Calculated properties

crystal	case	method	remark	result
unsupported (-111) nanosheet comprising 6 cationic layers of m-ZrO2 (P21/c)	clean film with 1 Zn on the Zr sublattice and 1 O vacancy per cell (A = 44 Å²), Zn in the center layers	r2SCAN on r2SCAN+rVV10 geometries	not checked against measurements	dissolution energy of wurtzite ZnO in the host, releasing monoclinic ZrO2 2.136 eV per Zn; magnitude of the dopant-induced change in the vacuum potential step across the slab 0.40 eV
unsupported (-111) nanosheet comprising 6 cationic layers of m-Hf0.5Zr0.5O2 (P21/c)	Hf and Zr on alternating cation planes, unpassivated surfaces, 1 Zn_Hf and 1 V_O per 44 Å² supercell, dopants in the next-to-outermost cation layer	r2SCAN+rVV10	not checked against measurements	dissolution energy of wurtzite ZnO in the host, releasing monoclinic HfO2 1.724 eV per Zn; doping-induced change in the vacuum level difference (dopant-side surface minus opposite surface) -0.06 eV
(100)-cut slab of B1-MgO (Fm-3m) with 7 cationic layers and vacuum on both sides	3×3 cell, bare, 1 Zn_Mg per 79 Å² cell, dopants in the middle layers	LDA on r2SCAN+rVV10 geometries	not checked against measurements	solution energy (taking up wurtzite ZnO and giving off rock-salt MgO) 0.139 eV per Zn; magnitude of the dopant-induced change in the vacuum potential step across the slab 0.00 eV